The (110) surface of Sr2Mn2SnO8 (C2/m) (15.5 Å film) was studied in hybrid DFT (HSE06), where its electron affinity (EA) equals 2.99 eV.

Within mTASK, a sheet of NbSeSI2 (P-1) (2 layers) is found to have an electron affinity (EA) of 3.26 eV.

An isolated sheet of tungsten(IV) selenide (WSe2) was studied in hybrid DFT (HSE06), where its electron affinity (EA) equals 3.36 eV.

the Pb4Se5Sn (1 0 0) surface (Immm, no. 71) (8.6 Å slab) was studied in AM05, where its electron affinity (EA) equals 3.39 eV.

Within TASK, an isolated sheet of Ga2Mg2S5 (P-3m1, no. 164) (2-layer) is found to have an electron affinity (EA) of 3.07 eV.

A (110) film of RbK4F5 (about 11 Å thick ({321} on the underlying cubic axes), with Cs for the outermost K) was studied in hybrid DFT (HSE06), where its electron affinity (EA) equals 0.67 eV.

the BaBiCdPSr (1 0 0) surface (Cmc21, no. 36) (9.2 Å slab) was studied in rMS-RPBEl, where its electron affinity (EA) equals 2.61 eV.

Within PBEsol+D3(BJ), the AlGaNP (11-20) surface (P3m1, no. 156) (3.5 Å slab) is found to have an electron affinity (EA) of 3.17 eV.

Within DFT (LDA), the (110) surface of Sn2GeSi2 (C2/m) (8.2 Å film, hydrogen-capped) is found to have an electron affinity (EA) of 3.31 eV.

Within DFT (PBEsol), the AuRbS2 (1 0 0) surface (Cmcm, no. 63) (14.2 Å slab) is found to have an electron affinity (EA) of 3.94 eV.

Within r²SCAN-L, the CaFNSr (11-20) surface (R3m, no. 160) (9.0 Å slab) is found to have an electron affinity (EA) of 1.80 eV.

the GeO4Si (0 0 1) surface (P-421m, no. 113) (11.2 Å slab) was studied in DFT (r2SCAN), where its electron affinity (EA) equals 5.06 eV.

the GeSi4 (0 0 1) surface (I41/amd, no. 141) (slab thickness 13.7 Å, H-passivated) was studied in hybrid DFT (HSE06), where its electron affinity (EA) equals 3.68 eV.

Within hybrid DFT (HSE06), the HgNaSe (0 1 0) surface (C2/m, no. 12) (10.7 Å slab) is found to have an electron affinity (EA) of 2.75 eV.

Within DFT (PBEsol), the (010) surface of Ag2HgSnS3Te (Cm) (4.1 Å film) is found to have an electron affinity (EA) of 4.90 eV.

the As2CdNa4 (11-20) surface (R-3m, no. 166) (10.2 Å slab) was studied in HISS, where its electron affinity (EA) equals 2.81 eV.